DFT results

Formula & Symmetry & Case & Functional & Result \\
\hline
La6Al14Sn18Ge2Sb19 & P-3m1 & pair: Ge Sn & PET-MAD, in a cluster expansion on structures that the potential relaxed and DFT didn't & order–disorder transition temperature from an MLIP-based cluster expansion 280 K; temperature for complete loss of chemical long-range order from an MLIP cluster expansion (CE) 1220 K; antisite fraction at 1000 K from an MLIP-based cluster expansion 78.4 %; cluster-expansion ordering energy based on a machine-learned interatomic potential 3 meV per atom \\
Dy$_{5}$Se$_{6}$S & C2/m & - & r2SCAN+rVV10, from the Fermi surface & mean free-carrier plasma frequency ω$_{pl}$ 2.09 eV \\
BeMoO4 & F-43m & (110) surface & PBEsol & surface energy per unit area 0.34 J m⁻² \\
LuHf$_{3}$Pt$_{4}$Sn$_{4}$ & P$\bar{4}$3m & - & r2SCAN, with independent particles & film k at 193 nm 2.50; optical constant n of the film at a wavelength of 193 nm 1.97; thickness needed to block 193 nm light to OD 3 42 nm \\